Calculated properties

TlAl3(BO3)4 in R32 by r2SCAN shifted to the HSE06 gap => long-wavelength limit of the optical refractive index n_∞ 1.82, ε_∞ 3.33, n(589 nm) 1.86, double refraction at long wavelengths 0.100, Δn at 589 nm 0.115, Abbe coefficient 29
NaYMgWO6 in P21 by r2SCAN shifted to the HSE06 gap => long-wavelength limit of the optical refractive index n_∞ 2.01, ε_∞ 4.05, n(589 nm) 2.06, double refraction at long wavelengths 0.051, Δn at 589 nm 0.059, Abbe coefficient 30
cubic double perovskite Ba2YTaO6 by r2SCAN shifted to the HSE06 gap => long-wavelength limit of the optical refractive index n_∞ 2.01, ε_∞ 4.03, n(589 nm) 2.05, Abbe coefficient 37, direct-transition absorption onset at α = 1 × 10⁴ cm⁻¹ 5.24 eV, calculated onset–gap separation (E_onset − E_gap) 0.26 eV
C2H3CuO2 in P21/m by r2SCAN+rVV10 shifted to the HSE06 gap => long-wavelength limit of the optical refractive index n_∞ 1.80, ε_∞ 3.25, n(589 nm) 1.86, double refraction at long wavelengths 0.159, Δn at 589 nm 0.174, Abbe coefficient 19
WMoSe2S2 in P-6m2 by r2SCAN+rVV10 shifted to the HSE06 gap => long-wavelength limit of the optical refractive index n_∞ 3.48, ε_∞ 12.1, n(589 nm) 4.52, double refraction at long wavelengths 0.741, Δn at 589 nm 1.830, direct-transition absorption onset at α = 1 × 10⁴ cm⁻¹ 2.01 eV
AgGa2O2(AsO4) in C2/c by r2SCAN shifted to the HSE06 gap => long-wavelength limit of the optical refractive index n_∞ 1.79, ε_∞ 3.20, n(589 nm) 1.82, double refraction at long wavelengths 0.032, Δn at 589 nm 0.031, Abbe coefficient 38
Fr2Al2As2O7 in Imm2 by r2SCAN shifted to the HSE06 gap => long-wavelength limit of the optical refractive index n_∞ 1.72, ε_∞ 2.96, n(589 nm) 1.75, double refraction at long wavelengths 0.044, Δn at 589 nm 0.049, Abbe coefficient 39
PbMg3Br8 in R-3m by r2SCAN+rVV10 shifted to the HSE06 gap => long-wavelength limit of the optical refractive index n_∞ 1.95, ε_∞ 3.79, n(589 nm) 2.00, double refraction at long wavelengths 0.066, Δn at 589 nm 0.074, Abbe coefficient 25
Na2BaCaCl6 in R3 by r2SCAN+rVV10 shifted to the HSE06 gap => long-wavelength limit of the optical refractive index n_∞ 1.64, ε_∞ 2.68, n(589 nm) 1.66, double refraction at long wavelengths 0.011, Δn at 589 nm 0.012, Abbe coefficient 46
C9H12N4O3 in P-1 by r2SCAN+rVV10 shifted to the HSE06 gap => long-wavelength limit of the optical refractive index n_∞ 1.68, ε_∞ 2.83, n(589 nm) 1.71, double refraction at long wavelengths 0.202, Δn at 589 nm 0.213, Abbe coefficient 37
Cs4Sb2S5 in Cm by r2SCAN+rVV10 shifted to the HSE06 gap => long-wavelength limit of the optical refractive index n_∞ 2.01, ε_∞ 4.05, n(589 nm) 2.12, double refraction at long wavelengths 0.122, Δn at 589 nm 0.153, Abbe coefficient 12
CaNbO3 in P-1 by r2SCAN shifted to the HSE06 gap => long-wavelength limit of the optical refractive index n_∞ 2.27, ε_∞ 5.15, n(589 nm) 2.68, double refraction at long wavelengths 0.525, Δn at 589 nm 1.278, direct-transition absorption onset at α = 1 × 10⁴ cm⁻¹ 1.95 eV
(VO)2P2O7 in Pbcn by r2SCAN+U shifted to the HSE06 gap => long-wavelength limit of the optical refractive index n_∞ 1.87, ε_∞ 3.49, n(589 nm) 1.90, double refraction at long wavelengths 0.275, Δn at 589 nm 0.300, Abbe coefficient 32
LiSrMoF6 in P312 by r2SCAN+U shifted to the HSE06 gap => long-wavelength limit of the optical refractive index n_∞ 1.51, ε_∞ 2.28, n(589 nm) 1.52, double refraction at long wavelengths 0.004, Δn at 589 nm 0.005, Abbe coefficient 68
Ca3Ag2F8 in P2/m by r2SCAN shifted to the HSE06 gap => long-wavelength limit of the optical refractive index n_∞ 1.46, ε_∞ 2.15, n(589 nm) 1.48, double refraction at long wavelengths 0.020, Δn at 589 nm 0.022, Abbe coefficient 51
Rb2NaIn3Br6 in C2/m by r2SCAN+rVV10 shifted to the HSE06 gap => long-wavelength limit of the optical refractive index n_∞ 1.96, ε_∞ 3.85, n(589 nm) 2.05, double refraction at long wavelengths 0.010, Δn at 589 nm 0.013, Abbe coefficient 15